First-principles data

Compound, Symmetry, Theory, Result
Ti2CoPd, "P4/mmm, #123", DFT-PBEsol, mean density of states in a window of roughly ±0.2 eV centred on EF 1.185 states/eV per atom; ⟨vF⟩ 2.256 10⁵ m/s; GH 46.06 GPa; Young's modulus (Voigt–Reuss–Hill average) 127.5 GPa; C11 244.5 GPa; C12 128.0 GPa
Ru4NiSi5, "C2/m, #12", LDA (VWN), mean density of states in a window of roughly ±0.2 eV centred on EF 0.532 states/eV per atom